lone silver adatom on monolayer WSe2
functional: r2SCAN+rVV10
closest Se separation at the diffusion saddle point (lowest-barrier hop): 2.80 Å
hTS of the easiest hop (zero at the clean surface's outermost atom): 2.25 Å
q_Bader at the saddle point of the easiest hop: 0.10 e
unsigned Hirshfeld spin moment of the adatom in the transition state for the easiest hop: 0.60 μ_B